First-principles data

compound & space group & theory & remark & magnetization M [μB per atom] \\
\hline
LaLuAl2O6 & R3 & r2SCAN & - & 0.00 \\
Ni5S8 & F-43m & PBE & - & 0.00 \\
monoclinic IrTaO4 & P2/c & r2SCAN & - & 0.00 \\
triclinic NbBrCl & P-1 & HSE06+D3 & - & 0.00 \\
hexagonal LaPtP & P63/mmc & r2SCAN & - & 0.00 \\
U2Nb2O11 & C2/m & r2SCAN & - & 0.00 \\
tetragonal YCuCl4 & I41/a & r2SCAN & - & 0.00 \\
orthorhombic V2RhIr & Amm2 & r2SCAN & the magnetic order is undecided & 0.00 \\
monoclinic Rb2Na3AlO4 & C2 & r2SCAN & - & 0.00 \\
trigonal Mg2BeF6 & P-31m & r2SCAN & - & 0.00 \\
trigonal NaLiMgS2 & P3m1 & HSE06 & - & 0.00 \\
cubic AcTe & Pm-3m & r2SCAN+rVV10 & - & 0.34 \\
orthorhombic Rb3FeO4 & Fmm2 & r2SCAN+U & - & 0.00 \\
hexagonal Hf2NbN3 & P63/mmc & r2SCAN & - & 0.00 \\
Ni2PdSb3Te & P3m1 & r2SCAN & - & 0.00 \\
BiTeCl & P63mc & r2SCAN+rVV10 & - & 0.00 \\
Y2O2ICl & R3m & r2SCAN & - & 0.00 \\
tetragonal SmNiGe & P4/nmm & r2SCAN & 4f moments left out & 0.00 \\
La3Rh4Ge4 & I4/mmm & PBEsol & - & 0.00 \\
orthorhombic MnNiCu & Imm2 & r2SCAN & - & 0.00 \\
rhombohedral YThP2 & R-3m & r2SCAN & - & 0.00 \\
AgCuI2 & P3m1 & r2SCAN+D4 & - & 0.00 \\
rhombohedral Y6Pd7 & R-3 & r2SCAN & - & 0.00 \\
cubic Tl3TaSe4 & I-43m & r2SCAN & - & 0.00 \\
orthorhombic RbSrBr3 & Pnma & r2SCAN+rVV10 & - & 0.00 \\
orthorhombic La2(CN2)NCl & Cmmm & r2SCAN & - & 0.00 \\
orthorhombic Tb2HfN2S2 & Cmce & r2SCAN & 4f moments left out & 0.00 \\
tetragonal La2SnSb3 & P-4m2 & r2SCAN+rVV10 & - & 0.00 \\
tetragonal ThGeTe & I4/mmm & PBEsol & - & 0.00 \\
rhombohedral CdHfO3 & R3c & r2SCAN & - & 0.00 \\
hexagonal ScNiP & P-6m2 & r2SCAN & - & 0.00 \\
triclinic TaTe2I2 & P-1 & r2SCAN+rVV10 & - & 0.00 \\